Calculated properties

formula; case; method; remark; activation barrier (from the adsorbed state) [eV]; transition-state energy (relative to the separated reactants) [eV]; reverse barrier (from the adsorbed products) [eV]; overall barrier (largest rise from any state to a later one, desorption included) [eV]
SiO2(101) surface (α-cristobalite) bearing 4.9 OH/nm² as single silanols; "reaction O-Hf(NEtMe)3* + H2 → O-HfH(NEtMe)2* + HNEtMe (co-reactant's ligand exchange; following O-H* + Hf(NEtMe)4 → O-Hf(NEtMe)3* + HNEtMe; the grafted Hf is bonded to one O and one OH of the surface), in-plane supercell area 1.63 nm²"; ωB97M-V//r²SCAN+rVV10; "r2SCAN+rVV10 missed its lab check on barriers; a lower path may exist"; 1.14; 1.04; 0.58; 1.16
Si(111), with one H on each top Si atom; etch step (*Si)SiCl3 + H2O(g) → *SiH + SiCl3(OH)(g) (H2O breaking the last Si-Si back bond), 1.15 nm² cell; rev-vdW-DF2//r²SCAN+rVV10; r2SCAN+rVV10 missed its lab check on barriers; 1.75; 1.56; 2.33; 1.75